Q: What does DFT (r2SCAN) give for W in the symmetric tilt Σ3(112)/[1-10] GB of fcc Rh (substituting on the most open Rh site, one solute atom per 0.71 nm²) (remark: this method missed its lab check)?
A: The energy change on moving the solute from a substitutional site in bulk Rh to the segregation site is 0.34 eV.